Calculated properties

Crystal	Symmetry	System	Theory	Result	experiment
vacancy-ordered layered perovskite cesium bismuth bromide	-	+3% biaxial strain in the (0001) plane, other dimensions held	GW (G0W0@r2SCAN)	theoretical lowest direct band-gap energy E_dir 4.334 eV	Cs3Bi2Br9 (P-3m1): band gap 2.56 eV (undoped)
LiAgTe	P-6m2	-	DFT (r2SCAN)	theoretical lowest direct band-gap energy E_dir 0.683 eV	-
trigonal LaCu2InO4	P-3m1	+1.5% biaxial strain in the (0001) plane	hybrid DFT (HSE06)	theoretical lowest direct band-gap energy E_dir 2.206 eV; E(ε) − E(0) 3.754 meV/atom; avg. in-plane stress (+ = tension) 2.463 GPa	-
orthorhombic AgPS	Pnma	-2.4% biaxial strain in the (001) plane	hybrid DFT (HSE06)	theoretical lowest direct band-gap energy E_dir 1.134 eV; E(ε) − E(0) 6.453 meV/atom; avg. in-plane stress (+ = tension) -2.105 GPa	-